Calculated properties

La12Ga3Al in P4/mmm; r2SCAN+SOC; V/N: 30.3 Å³/atom
La3Pd4Cd4 in Immm; GGA-PBEsol; Debye temperature from elastic constants: 182.6 K
rhombohedral C1 Sc5 in R-3m; MACE-MPA-0 (machine-learned potential); shear modulus (VRH average): 34.33 GPa; Young's modulus (Voigt–Reuss–Hill average): 85.93 GPa; C11: 137.1 GPa; C12: 43.33 GPa; C13: 23.51 GPa; C33: 84.62 GPa
NbRu4Al3 in Cmmm; PET-MAD-S 1.6 (machine-learned potential) (remark: without LO-TO splitting); maximum zone-center phonon frequency (no LO-TO splitting): 367 cm-1